{"formula": "the reaction SiHCl2* → SiCl2* + H* on Si-terminated CoSi2(111)", "xc": "harmonic transition-state theory on RPBE//rev-vdW-DF2", "log10 kf(200 °C) in s⁻¹": 9.2, "log10 kf(300 °C) in s⁻¹": 9.8, "log10 kf(400 °C) in s⁻¹": 10.2, "log10 of the backward rate constant in site⁻¹ s⁻¹ at 300 °C and unit coverages": 7.7}
{"formula": "Hf-substituted InGaZnO₄ (R3m, 25% of the Ga sublattice, 3.1×10²¹ cm⁻³)", "case": "crystal with Ga and Zn in separate layers, periodic array of neutral dopants, at the undoped r2SCAN lattice, site symmetry 3m", "xc": "r²SCAN", "remark": "not checked against measurements", "average bond length around Hf [Å]": 1.991, "min. NN distance of Hf [Å]": 1.959, "largest distance from Hf to a nearest neighbor [Å]": 2.050, "Hf off-center displacement [Å]": 0.02, "mean undoped-host bond length at the substitution site [Å]": 1.932}
{"formula": "boron nitride", "sg": "#216", "case": "Sb_B, neutral charge state", "xc": "PBEsol", "remark": "from a small supercell, whose images affect the defect strongly", "Sb-N bond length (3 nearest N atoms) [Å]": 1.92, "stretching force constant between antimony and each of its 3 nearest nitrogen atoms [eV/Å²]": 25.9, "interatomic distance r(Sb–N) to the 4th closest N atom [Å]": 1.99, "Sb–N stretching force constant for the 4th nearest N atom [eV/Å²]": 17.4}
{"formula": "β-Si₃N₄(0001) with mixed OH/NH termination (6.0 and 6.0 groups per nm², respectively)", "case": "reaction Mo(cht)(CO)3 → Mo(cht)(CO)2* + CO (Mo(cht)(CO)3 = tricarbonyl(cycloheptatriene)molybdenum), A = 1.50 nm², P = 10 Pa", "xc": "transition-state theory on r²SCAN+rVV10", "remark": "this method missed its lab check on sticking probabilities; a higher saddle may lie on the way; the slab has a lower form", "log10(net TOF / s⁻¹) at 150 °C, without competing reactions": -10.1, "log10(net TOF / s⁻¹) at 250 °C, without competing reactions": -8.5, "log10(net TOF / s⁻¹) at 350 °C, without competing reactions": -7.4, "log10(net TOF / s⁻¹) at 450 °C, without competing reactions": -6.5}
{"formula": "wurtzite Al0.67Sc0.33N with Ca on 4.17% of the cation sites and O on 4.17% of the anion sites", "case": "stress-free, one quasi-random Al30Sc16Ca2N46O2 cell, uniform polarization reversal through the layered hexagonal structure", "xc": "r²SCAN+rVV10", "volume per cation site (TS) [Å^3]": 22.40, "c/a ratio at the transition state": 1.278, "calculated band-gap energy (at the transition state) [eV]": 2.0}
{"formula": "ordered In₀.₇₅Al₀.₂₅As", "sg": "#215", "case": "P_Al, ordered phase of the alloy", "xc": "r²SCAN+rVV10 with HSE06 band edges", "ZPL energy for hole capture by the +1 charge state [eV]": 0.58, "reorganisation energy λ for hole capture by a centre of charge +1 [eV]": 0.18, "mean phonon energy Eph for capture of a hole by the +1 charge state [meV]": 22, "lower bound on the Huang–Rhys factor S for hole capture in charge state +1": 8.3, "classical barrier for nonradiative hole capture in charge state +1 [eV]": 0.23, "emission FWHM at 300 K for hole capture in charge state +1 [eV]": 0.23}
{"formula": "amorphous HfO2 with 6.7 OH per nm²", "case": "reaction [C4H10O3P]H* + Hf(OtBu)4 → [C4H10O3P]Hf(OtBu)3* + tBuOH (Hf(OtBu)4 = tetrakis(tert-butoxo)hafnium) at a full inhibitor layer of butylphosphonic acid (bound by BuPO3H2 + OH* → PC4H10O3* + H2O; 3.3 per nm²), 1.19 nm² cell, gas at 10 Pa", "xc": "transition-state theory on r²SCAN+rVV10", "remark": "not checked against measurements; crowded by its periodic images; one patch of a glass that a learned potential made; with estimated vibrations", "log10(net TOF / s⁻¹) at 150 °C, without competing reactions": -11.5, "log10(net TOF / s⁻¹) at 250 °C, without competing reactions": -10.6, "log10(net TOF / s⁻¹) at 350 °C, without competing reactions": -10.0}
{"formula": "Al₇BN₈", "sg": "#8", "case": "Ge_B, ordered phase of the alloy", "xc": "HSE06", "distance between Ge and its nearest neighbor N in the +1 charge state [Å]": 1.87, "Ge off-site displacement, q = +1 [Å]": 0.05, "distance between Ge and its nearest neighbor N in the -1 charge state [Å]": 1.97, "Ge off-site displacement, q = -1 [Å]": 0.12}
{"formula": "a free-standing (100) film of 3 cation layers cut from body-centred tetragonal (P42/mnm) AlN", "case": "indexed on a 5.3 × 5.3 × 3.1 Å cell, bare", "xc": "r²SCAN+rVV10", "remark": "not checked against measurements; the k-mesh can miss a band edge", "ionization energy averaged over both surfaces [eV]": 5.77, "depth of the conduction band minimum below the vacuum level, averaged over both faces [eV]": 2.13, "calculated band-gap energy (counting any surface states) [eV]": 3.6}
{"formula": "the reaction Ni(cyclo[CCHCHCHCH])(NO)* → Ni(NO)* + cyclo[CCHCHCHCH]* on Al/Ni-terminated NiAl(110)", "xc": "harmonic transition-state theory on r²SCAN+rVV10//rev-vdW-DF2", "remark": "the same calculation in rev-vdW-DF2 missed its lab check on barriers; the barrier may be too low, as DFT didn't follow the whole path; DFT didn't follow the whole path", "log10 kf(200 °C) in s⁻¹": -4.6, "log10 kf(300 °C) in s⁻¹": -1.4, "log10 kf(400 °C) in s⁻¹": 0.8, "log10 of the backward rate constant in site⁻¹ s⁻¹ at 300 °C and unit coverages": 4.9}
{"formula": "AlIr", "sg": "#221", "case": "free-standing (110) slab, 1.91 nm thick,, d = 9 ML, current parallel to [11̄0], T = 300 K", "xc": "RPBE on rescaled r²SCAN geometries", "remark": "not checked against measurements", "ballistic electrical conductance per unit width with a rigid -0.2 eV shift of the Fermi level [G₀/nm]": 7.35, "ballistic electrical conductance per unit width with a rigid -0.1 eV shift of the Fermi level [G₀/nm]": 7.02, "ballistic electrical conductance per unit width with a rigid +0.1 eV shift of the Fermi level [G₀/nm]": 7.07, "ballistic electrical conductance per unit width with a rigid +0.2 eV shift of the Fermi level [G₀/nm]": 7.71}
{"formula": "otherwise H-covered Si(110)", "case": "band of the Si-H stretch of SiH3 bonded to Si (2 modes per cell) at the reacting site after the step Si2H6(g) → Si2H5* + H* (at two bonded surface atoms (bare Ge and bare Ge)), 1.3 nm² cell", "xc": "r²SCAN+rVV10", "remark": "the product may have lower forms", "average bond length for the stretching mode [Å]": 1.486, "Cartesian spring constant between the bonded atoms along the internuclear axis [eV/Å²]": 16.6}
{"formula": "amorphous Al₂O₃ with a surface F density of 7.2 nm⁻²", "case": "MoF6 adsorbed, 1.11 nm² surface unit cell", "xc": "transition-state theory on ωB97M-V//r²SCAN+rVV10", "remark": "not checked against measurements; a lower, reacted state exists; includes a rearrangement of the surface; one patch of a glass that a learned potential made; the slab has a lower form", "activation energy for molecular desorption from the Arrhenius equation at 250 °C [eV]": 1.99, "decadic logarithm of the molecular desorption rate constant in s⁻¹ at 150 °C": -5.7, "decadic logarithm of the molecular desorption rate constant in s⁻¹ at 250 °C": -1.2, "decadic logarithm of the molecular desorption rate constant in s⁻¹ at 350 °C": 1.9, "decadic logarithm of the molecular desorption rate constant in s⁻¹ at 450 °C": 4.1}
{"formula": "polar orthorhombic (Pca21) Hf0.5Zr0.5O2 with Y on 6.25% of the cation sites and compensating vacancies on 1.56% of the O sites", "case": "(001) film at +1% biaxial strain, one quasi-random Hf15Zr15Y2O63 cell, single domain, axis 1 the long one and 3 along the polarization as counted from fluorite", "xc": "LDA", "remark": "not checked against measurements", "piezoelectric stress constant e33 [C/m2]": -1.75, "piezoelectric stress constant e31 [C/m2]": -1.31, "piezoelectric stress constant e32 [C/m2]": -1.48, "piezoelectric stress constant e15 [C/m2]": -0.22, "piezoelectric stress constant e24 [C/m2]": 0.64}
{"formula": "wurtzite AlN alloyed with Gd at 33.3% of the cation sites", "case": "(0001) thin film under -1% biaxial strain, one quasirandom Al₃₂Gd₁₆N₄₈ supercell", "xc": "r²SCAN+rVV10", "volume per cation [Å^3]": 25.18, "c/a": 1.595, "average internal structural parameter u": 0.3849, "mean in-plane stress (tensile positive) [GPa]": -2.6}
{"formula": "Cl-terminated Si(001)-(2×1)", "case": "reaction GeH2(g) + Cl* → GeH2Cl* (insertion in a surface bond) at a surface Ge atom next to Si, surface cell area 2.36 nm²", "xc": "r²SCAN+rVV10", "remark": "not checked against measurements; a barrierless path may exist", "Ea (relative to the adsorbed state) [eV]": 0.07, "ETS − E(separated reactants) [eV]": -0.53, "reverse activation barrier Ea(rev) [eV]": 1.71, "energetic span δE, max(Ej − Ei) with state j after state i [eV]": 0.07}
{"formula": "low-density a-InGaZnO₄ (ρ = 5.53 g/cm³)", "case": "Ga atom (bonded to 4 O at 1.84 to 1.92 Å), quenched, defect-free, sample ID 4", "xc": "r²SCAN", "remark": "such values missed their lab check; a learned potential made the glass", "⁷¹Ga QCC (C_Q) [MHz]": 13.3, "η (EFG)": 0.44}
{"formula": "*CH₃CHCHC → *CH₂CHCHC + *H on the Al/Sc-terminated Al₃Sc(111) facet", "xc": "r²SCAN+rVV10//rev-vdW-DF2", "remark": "the same calculation in rev-vdW-DF2 missed its lab check", "activation energy from the adsorbed reactant [eV]": 0.82}
{"formula": "C interstitial at the asymmetric Σ23 (5 1̄4 3)/(5̄ 1̄3 6) grain boundary in bcc Mo (40.5° misorientation)", "case": "MLFF-screened site, rank 61 out of 82 counting from the most stable, areal solute concentration 0.66 atoms/nm²", "xc": "r²SCAN + Landauer transport", "remark": "this method missed its lab check on pure metals' clean boundaries", "change in specific resistance relative to the clean grain boundary [fΩ m²]": 0.046, "area-normalized resistance [fΩ m²]": 0.974, "R̄ (incident from (5 1̄4 3) grain) [%]": 54.6, "R̄ (incident from (5̄ 1̄3 6) grain) [%]": 53.9, "specific Landauer conductance (per unit area) [×10¹⁵ S/m²]": 0.5571}
{"formula": "OsLuB₂", "sg": "#62", "case": "relaxed using the r2SCAN functional, b the shortest axis and c the longest", "xc": "r²SCAN", "areal ballistic conductance for transport normal to the (111) plane [×10¹⁵ S/m²]": 0.239}
{"formula": "Ga dangling bond back-bonded to three N atoms near the interface of SiO₂ on the polar faces of Al₀.₂₅Ga₀.₇₅N", "case": "0.6 Å into the Al0.25Ga0.75N from interface 1, the metal face, (0001), of Al0.25Ga0.75N against SiO2, total charge 0, reaction: Ga• + H2 → Ga-H + H", "xc": "HISS", "remark": "one path at one site in one model; the H2 is bound to the site; the released atom ends up bonded, not free; not checked against measurements", "EIS relative to neutral DB + H₂(g) [eV]": -0.30, "ΔETS vs. DB⁰ + H₂(g) [eV]": 0.80, "ΔEFS vs. DB⁰ + H₂(g) [eV]": -0.25, "E(separated products) − E(separated reactants) [eV]": 1.08}
{"formula": "gaseous Pt(OAc)2", "case": "name: bis(acetato)platinum", "xc": "ωB97M-V//ωB97X-D3(BJ)", "remark": "not checked against measurements; spin-contaminated", "anion VDE [eV]": 3.39}
{"formula": "α-gallium mononitride", "case": "Ti_Ga, charge 0, spin 1/2, about Cs symmetry, nucleus: Ti with 4 N at 1.99 to 2.04 Å, part of the defect and with the most spin", "xc": "HSE06", "N↑ − N↓ in the atom's Voronoi cell [electrons]": 0.884, "net s-electron spin within the atom's projector augmented-wave sphere [electrons]": 0.007, "net p-electron spin within the atom's projector augmented-wave sphere [electrons]": 0.005, "integrated d spin density inside the atomic PAW sphere [electrons]": 0.842}
{"formula": "Ru(0001) (clean surface)", "case": "reaction C5H7O2* + H2O → Hacac + OH* at a full inhibitor layer of acetylacetone (enol) (bound by Hacac → C5H7O2* + ½ H2; 2.5 per nm²), 1.57 nm² surface unit cell", "xc": "r²SCAN+rVV10", "H–C separation at the saddle point for the bond that forms [Å]": 1.41, "dTS(O–H) of the bond cleaved in the reaction [Å]": 1.18, "C-Ru interatomic distance at the TS geometry (min. of 4 bonds broken in the reaction) [Å]": 2.11, "longest carbon–ruthenium distance in the transition state among the 4 such bonds broken in the reaction [Å]": 3.66, "O-Ru interatomic distance at the TS geometry (shorter of two bonds broken in the reaction) [Å]": 2.20, "longer of the two scissile O–Ru bond lengths in the TS geometry [Å]": 2.24}